Simulation summary

When SrZnPF (P4/nmm) is calculated with r²SCAN with spin–orbit coupling (remark: The undoped crystal's own electrons and holes change the coefficient by 10 μV/K or more up to 10¹⁸ per cm³ at 900 K, and the second set's often at heavier doping and lower temperature too. Those values hang on the gap, and on giving electrons and holes the same relaxation time. r2SCAN usually makes a gap too narrow. HSE06 gives these bands a gap of 1.69 eV), the undoped Seebeck coefficient at 600 K in the density-of-states scattering model is -943 uV/K and the undoped Seebeck coefficient at 900 K in the density-of-states scattering model is -628 uV/K.
We ran r²SCAN with spin–orbit coupling on Ba3Ge2N2 (P2_1/m) (remark: The undoped crystal's own electrons and holes change the coefficient by 10 μV/K or more up to 10²¹ per cm³ at 300 K, up to 10²¹ at 600 K and up to 10²¹ at 900 K, and the second set's often at heavier doping and lower temperature too. Those values, of which some even have their sign reversed, hang on the overlap, and on giving electrons and holes the same relaxation time. r2SCAN can close a real gap. HSE06 gives these bands no gap) and found that its undoped Seebeck coefficient at 300 K in the density-of-states scattering model is -13 uV/K, its undoped Seebeck coefficient at 600 K in the density-of-states scattering model is -26 uV/K and its undoped Seebeck coefficient at 900 K in the density-of-states scattering model is -37 uV/K.